First-principles data

compound & symmetry & functional & K_0 [GPa] \\
\hline
Au₂La₃Ca & Pmc2₁ & r2SCAN & 43 \\
Cu₂Pd₄La₃ & C2/m & r2SCAN & 85 \\
Ga₄PdRh₃Y₂ & P4̄m2 & r2SCAN & 135 \\
Au₂Sb & Cmcm & r2SCAN & 106 \\